Simulation summary

Task: estimate the r2SCAN+D3(BJ)-ATM result for Fr2AgBiBr3Cl3 (space group Fmm2) (remark: doubtful: the cell and its end members may not have kept one structure).
Answer: Fr2AgBiCl6–Fr2AgBiBr6 mixing energy (Fm-3m endmembers as reference) 4.769 meV atom⁻¹

Q: What does PBEsol give for ScZr2N3 (space group P-3m1) (keeping the YZr2N3 lattice)?
A: The average distance from each atom to its closest neighbor is 2.319 Å and the average distance from the Sc site to its 6 nearest neighbors is 2.320 Å.

Task: estimate the LDA result for HgMg3Te4 (space group Amm2) (+2% uniaxial strain along [001]).
Answer: volume 33 Å3/atom

Task: estimate the PBEsol result for Ru3Zn (space group P4/mmm).
Answer: Debye temperature from elastic wave velocities 454.2 K